DFT results

formula, space group, case, functional, remark, result
Pd₃In₂, R3̄m, same cell size and shape as Li₃In₂, DFT-LDA, -, calculated energy band gap 0.00 eV
Co₃Cu₃Sn₂, Amm2, -, DFT (PBEsol), -, density of states within about 0.2 eV of the Fermi energy 0.900 states/eV per atom; spin polarisation near the Fermi level -36.10 %; largest local magnetic moment (spin contribution) 0.897 μ_B
ordered Hf₀.₄Ti₀.₆O₂, R3̄m, -, RPBE, doubtful, conduction-band effective mass 1.80 m_0
In6P5As, C222, -, DFT (PBEsol), -, hole conductivity effective mass (directional harmonic mean) 0.083 m_0
BaTi₂SnO₆, P4/mmm, -, DFT (PBEsol), -, calculated energy band gap 1.40 eV
cotunnite-type barium iodide, -, -, PBE+D3(BJ), -, static dielectric constant κ 11.3
Mg₃ScGaO₆, R3m, -, DFT (PBEsol), -, calculated energy band gap 2.70 eV
ZnGa2S4, R-3m, -, MACE-MPA-0+D3(BJ) (machine-learned potential), -, energy relative to the I4̄ phase 77.34 meV atom⁻¹
AgBiBr4, P2/m, at 1 GPa, PBE0@PBE, -, calculated smallest direct gap 3.252 eV
Be₃HgS₂Te₂, R3m, -, MACE-MPA-0 (machine-learned potential), -, isotropic shear modulus μ (Hill approximation) 25.69 GPa; VRH Young's modulus 66.66 GPa; C11 86.06 GPa; C12 39.37 GPa; C13 30.73 GPa; C33 123.2 GPa
Y₃Sc₂AlN₆, Cm, -, AM05, -, calculated energy band gap 0.24 eV
SiGe, P1, at 2.5 GPa, Tersoff (force field), doubtful: it relaxed to a cell whose proportions differ from the given one's by over 8%, volume 18.8 Å3/atom